When a single Ag atom adsorbed on clean InP(110) is calculated with r²SCAN+rVV10, the nearest P neighbor distance at the minimum-energy binding site is 2.68 Å, the height h at the preferred adsorption site, above the top atom of the clean surface is 0.60 Å, the Bader charge at the preferred adsorption site is 0.13 e and the abs(m_s) of the adatom from Hirshfeld partitioning, lowest-energy adsorption site is 0.27 Bohr magnetons.